[HSE06-D3(BJ)//r²SCAN+rVV10 with a CCSD(T) cluster correction] Si(100)-(2×1):Br with one Br on each dimer atom, etch step (*Si)SiBr3 → *SiBr + SiBr2(g) (SiBr2 leaving; once the site has reacted with 2 HBr), 1.18 nm² surface cell (remark: r2SCAN+rVV10 missed its lab check on barriers; includes the strain of a crowded layer): activation energy = 1.46 eV, barrier for the reverse step, starting from the adsorbed products = 1.29 eV
[harmonic transition-state theory on optB88-vdW//rev-vdW-DF2] surface reaction BH(ads) → B(ads) + H(ads) on Ru(0001) (remark: the same calculation in rev-vdW-DF2 missed its lab check on barriers): log10(kf/s⁻¹) at 200 °C = 9.5, log10(kf/s⁻¹) at 300 °C = 10.1, log10(kf/s⁻¹) at 400 °C = 10.5, log10 of the reverse rate coefficient in s⁻¹ per surface site at 300 °C, for unit coverages of the reacting species = 10.2